First-principles data

With DFT (LDA), we obtain for a (100) slab of intermetallic Zr3Al2 in P4_2/mnm (11.4 Å slab) a work function φ of 3.9 eV.
Calculations on the (100) surface of Co3PtNi2 in C2/m (11.4 Å film) with DFT-PBEsol yield a work function φ of 4.6 eV.